compound & symmetry & case & functional & remark & result \\
\hline
monoclinic Ba1 O6 Sr1 Ti2 & Pm & uniaxial strain ∥ [100]: -1.5% & DFT (PBE) & - & longest distance from Ti to its first shell of neighbours 2.312 Å; mean transverse strain 0.647 % \\
orthorhombic Ga1 O6 Y3 & Cmc2_1 & uniaxial strain ∥ [001]: -0.5% & DFT (PBEsol) & doubtful & hole mass (harmonic mean over directions) 1.769 m_e \\
YSc2N3 & P-3m1 & - & PET-OMat-S (machine-learned potential) & - & bulk modulus 177 GPa \\
tetragonal Cu4 S4 Ti1 & I-42m & -3% (001) biaxial strain & DFT (PBEsol) & - & lattice constant a 5.197 Å; lattice constant c 10.82 Å; density 4.889 g/cm³; mean distance to the nearest neighbour 2.275 Å; shortest distance from Ti to its first shell of neighbours 2.282 Å; longest distance from Ti to its first shell of neighbours 2.282 Å \\
tetragonal Mg1 O6 Sn5 & P4mm & (001) plane strained biaxially by +2.4%, remaining dimensions unchanged & PBE+D3(BJ) & doubtful & energy relative to the unstrained cell 10.06 meV/atom \\
orthorhombic Ge1 Si2 & Imma & under 4.5 GPa & PET-OMat-S (machine-learned potential) & without LO-TO splitting & highest zone-center phonon frequency 518 cm-1 \\
Mo3GeSi5 & Cm & - & DFT (PBE) & - & formation energy -0.4 eV/atom \\
Cd1 Cl2 & - & sheet & DFT (PBE) & - & ionization energy 8.0 eV \\
orthorhombic Ba1 Hf2 O6 Pb1 & Pmm2 & - & DFT (PBEsol) & - & density 9.324 g/cm³; mean distance to the nearest neighbour 2.180 Å; lattice constant a 4.139 Å; lattice constant b 8.266 Å; lattice constant c 4.151 Å; mean distance from the Hf site to its 6 nearest neighbours 2.074 Å \\
rhombohedral Ge3 S6 Sc2 & R3m & - & DFT (LDA) & - & volume 19 Å³/atom \\
monoclinic Mo1 N6 Ti5 & C2/m & uniaxial strain ∥ [001]: -1.2% & PET-MAD-S 1.6 (machine-learned potential) & - & volume 10 Å³/atom \\
hexagonal Mo1 S1 Se1 & P-6m2 & -1.5% (0001) biaxial strain & DFT (LDA) & - & mean electron effective mass 0.47 m_e \\
YGaN2 & R-3m & - & optB88-vdW & - & mean electron effective mass 0.44 m_e \\
tetragonal Al2 Cu1 Ru1 & P4/mmm & - & DFT (LDA) & - & density of states within about 0.2 eV of the Fermi level 0.368 states/eV per atom; mean Fermi velocity 6.425 10⁵ m/s \\
orthorhombic ordered MgSe0.5Te0.5 & Pmn2_1 & - & PBEsol+D3 & - & lowest optical phonon at the zone centre (negative if imaginary) 42.91 cm⁻¹ \\
monoclinic Co1 Fe5 Ni4 & P2/m & -0.5% (001) biaxial strain & DFT (PBEsol) & - & density of states within about 0.2 eV of the Fermi level 0.803 states/eV per atom; spin polarisation near the Fermi level -28.10 %; largest spin moment on one atom 2.492 μB; energy relative to the unstrained cell 0.752 meV/atom; mean in-plane stress, positive in tension -2.359 GPa \\